{"formula": "BaTi2PdAs4", "sg": "P-1", "xc": "DFT-r2SCAN", "total magnetic moment per atom [Bohr magnetons per atom]": 0.00}
{"formula": "HgSeSn", "sg": "#67", "xc": "r²SCAN+rVV10", "formation enthalpy [eV atom⁻¹]": -0.28}
{"formula": "AuHg₂Rh₃Y₂", "sg": "#65", "xc": "r²SCAN+rVV10", "V/N [Å³/atom]": 18.1}
{"formula": "TiTa2O6", "sg": "P42/mnm", "xc": "r²SCAN+U+rVV10", "formation enthalpy [eV atom⁻¹]": -3.12}
{"formula": "In2SiO3", "sg": "Pmma", "xc": "DFT-r2SCAN", "total magnetic moment per atom [Bohr magnetons per atom]": 0.00}
{"formula": "Chevrel phase InMo₆Se₈", "sg": "#148", "xc": "DFT-r2SCAN", "formation enthalpy [eV atom⁻¹]": -0.58}
{"formula": "Ge₂InLiP₄", "sg": "#82", "xc": "DFT-HSE06", "computed band-gap energy [eV]": 1.89}
{"formula": "GePt₃", "sg": "#140", "xc": "DFT-r2SCAN", "total magnetic moment per atom [Bohr magnetons per atom]": 0.00}
{"formula": "LiN₂ScZn", "sg": "#156", "xc": "a learned potential, quasi-harmonic to first order, on a structure that the potential relaxed and DFT didn't", "thermal expansion coefficient along the c axis at 300 K from a machine-learned potential [10⁻⁶/K]": 9.9}
{"formula": "AlO₃V", "sg": "#15", "xc": "r²SCAN+U", "total magnetic moment per atom [Bohr magnetons per atom]": 0.00}
{"formula": "Au₂O₃Ru", "sg": "#6", "xc": "DFT-r2SCAN", "mass density [g/cm^3]": 11.22, "formation energy with respect to competing phases [meV per atom]": 48, "cohesive energy [eV atom⁻¹]": 4.20, "total density of states (TDOS) at E_F [per eV per atom]": 0.31}
{"formula": "Bi₂O₆Ru", "sg": "#2", "xc": "DFT-r2SCAN", "shear modulus of elasticity [GPa]": 54, "modulus of elasticity [GPa]": 135}
{"formula": "InMgPdSb₃", "sg": "#156", "xc": "r²SCAN+rVV10", "V/N [Å³/atom]": 27.2}
{"formula": "BaPt2O5", "sg": "P-3m1", "xc": "DFT-r2SCAN", "formation enthalpy [eV atom⁻¹]": -1.26}
{"formula": "ZnGe4(NH3)2S9", "sg": "I212121", "xc": "DFT-HSE06", "computed minimum direct band gap [eV]": 3.71, "mass density [g/cm^3]": 1.10, "formation energy with respect to competing phases [meV per atom]": 2}
{"formula": "AsCuO₃", "sg": "#52", "xc": "DFT-HSE06", "computed minimum direct band gap [eV]": 2.22, "computed fundamental gap including spin–orbit effects [eV]": 2.21}